Calculated properties

With PBE0-D3(BJ)//ωB97X-D3(BJ), we obtain for the gas-phase dissociative electron attachment e⁻ + Ni(MeCp)(allyl) → Ni(allyl) + MeCp⁻ (remark: not checked against measurements) a thermochemical threshold energy at 0 K of 2.13 eV. With r2SCAN-D4//PBE0-D3(BJ), we obtain for the gas-phase reaction Ru(EtCp)2 → Ru(EtCp) + EtCp (remark: not checked against measurements) a reaction enthalpy at 298 K of 567.1 kJ/mol. Calculations on a Ga atom (bonded to 4 O; 2.57 Å from the defect) at an O vacancy holding one H (charge -1; as H on metal; the missing O was bonded to 1 In and 2 Ga; nearest metals Ga at 1.6 Å, In at 2.3 Å, Ga at 2.6 Å, Zn at 3.5 Å and Ga at 3.5 Å) in amorphous InGaZnO4 of low density (5.53 g/cm³) with LAK on r2SCAN geometries (remark: such values missed their lab check; a learned potential made the glass; metals trap two of the electrons, and in HSE06 such forms are almost never as stable as charge +1; includes a lasting rearrangement of the glass; the sign means little, as η is near 1) yield a quadrupole coupling C_Q of ⁷¹Ga of -17.3 MHz. With r2SCAN+rVV10, we obtain for SiMe3Cl adsorbed on Si(111), with one H on each top Si atom (coverage 0.87 per nm², intact) (remark: not checked against measurements) an adsorption energy (negative if bound) of -0.27 eV. With DFT-HSE06, we obtain for V_O containing one H in amorphous In_2Ga_3Zn_1O_x (Fermi level at the conduction band minimum, against ½O2 and ½H2) (remark: a learned potential made the glass; not checked against measurements) a standard deviation over sites of the formation energy (charge +1) of 0.45 eV. With scalar-relativistic r2SCAN, we obtain for a single gas-phase pair of neutral Cu and Tc atoms (lowest electronic state found) a highest occupied orbital energy (0.7 Å apart) of -4.26 eV, a highest occupied orbital energy (0.8 Å apart) of -4.49 eV, a highest occupied orbital energy (0.9 Å apart) of -4.61 eV, a highest occupied orbital energy (1 Å apart) of -4.62 eV, a highest occupied orbital energy (1.1 Å apart) of -4.56 eV and a highest occupied orbital energy (1.2 Å apart) of -4.16 eV. With r2SCAN+rVV10, we obtain for a top Zr atom (originally bonded to 6 F) carrying 2 CH3 (the surface has 2 F fewer) on β-ZrF4(-111) surface (1.80 nm² cell) a Bader charge of the Zr atom of 2.52 e, a total Bader charge of the ligands of -0.91 e, an outward displacement of the Zr atom of 0.13 Å, a length of the Zr atom's shortest bond to the surface of 2.13 Å and a number of the Zr atom's remaining bonds to the surface of 4. Calculations on the gas-phase ion-pair formation e⁻ + Hf(OMe)3 → Hf(OMe)2⁺ + OCH3⁻ + e⁻ with ωB97M-V//ωB97X-D3(BJ) (remark: not checked against measurements) yield a thermochemical threshold energy at 0 K of 9.57 eV. Calculations on a Cu dopant on an As site in As2Se3 [C2/m] (on the 4i site with 6 Se neighbours at a mean 2.68 Å) with r2SCAN+rVV10 with HSE06 band edges (remark: unreliable, as a larger cell changes the relaxation energy greatly; this method missed its lab check on levels) yield a relaxation energy (hole capture at charge -2) of 0.13 eV and a mean phonon energy (hole capture at charge -2) of 14 meV. Calculations on the gas-phase dissociation Se(NEtMe)(OH)⁺ → Se(NEtMe) + OH⁺ with ωB97M-V//ωB97X-D3(BJ) (remark: not checked against measurements; the ion is at best metastable) yield a dissociation energy at 0 K of 7.87 eV. Calculations on the Σ65 (740)[001] symmetric tilt grain boundary in fcc Al with LAK + Landauer transport (remark: the same calculation in r2SCAN missed its lab check) yield a specific resistance of 0.413 fΩ m², a mean electron reflection probability of 36.1 % and a Landauer conductance per area of 0.8745 ×10¹⁵ S/m². Calculations on the gas-phase dissociation Si(CH2tBu)F3⁻ → SiF3 + CH2tBu⁻ with ωB97M-V//ωB97X-D3(BJ) (remark: not checked against measurements; the ion is at best metastable; a dipole-bound anion wouldn't show in this basis) yield a dissociation energy at 0 K of 3.33 eV. Calculations on the gas-phase dissociative ionization e⁻ + SiMeBr2 → SiMeBr⁺ + Br + 2 e⁻ with PBE0-D3(BJ)//ωB97X-D3(BJ) (remark: not checked against measurements) yield a thermochemical threshold energy at 0 K of 11.16 eV. With transition-state theory on optB88-vdW//r2SCAN+rVV10, we obtain for the reaction HfCl4 → HfCl3* + Cl* at a full inhibitor layer of 2,2,6,6-tetramethyl-3,5-heptanedione (enol) (bound by Hthd → C11H19O2* + ½ H2; 1.9 per nm²), less one molecule per cell, on bare (0001) face of ruthenium (1.57 nm² cell, gas at 10 Pa) (remark: not checked against measurements; with estimated vibrations) a Arrhenius activation energy of the reaction from the adsorbed state (250 °C) of 0.15 eV, a log10 of the rate constant of the reaction from the adsorbed state in s⁻¹ (250 °C) of 11.6, a log10 of the reverse rate constant in s⁻¹ (250 °C) of 11.4 and a log10 of the forward rate per site in s⁻¹, ignoring the reverse reaction (250 °C) of 4.1. Calculations on a surface O atom (bonded to 2 Zn, and to Hf of the adsorbate; 0.6 Å above the adsorbate-free surface's top heavy atom) beside the adsorbed product of the step Hf(NEtMe)4 → Hf(NEtMe)3* + NEtMe* on bare wurtzite ZnO(10-10) surface (coverage 0.75 per nm²) with PBEsol ΔSCF on r2SCAN+rVV10 geometries (remark: its lab check passed, but had no case like this; the product may have lower forms) yield a core-level O 1s binding energy (from the vacuum level of the adsorbate-free surface, calibrated to one measured line) of 535.55 eV and a core-level O 1s binding-energy shift (relative to the substrate's own line) of -0.07 eV. Calculations on CH3OH on the mixed cobalt/silicon-terminated CoSi (100) surface with rev-vdW-DF2 (remark: this method missed its lab check) yield an adsorption energy (negative if bound) of -0.83 eV and a formation energy (against CH4(g), H2O(g) and H2(g)) of 0.34 eV.